DFT results

| Compound | Symmetry | Theory | Remark | Calculated band gap [eV] |
|---|---|---|---|---|
| GeSnO4 | No. 216 | r2SCAN | - | 2.7 |
| LiSbO2 | No. 99 | HSE06@PBE | doubtful: the step to a band edge, which was taken from another method's bands, may not hold here | 2.0 |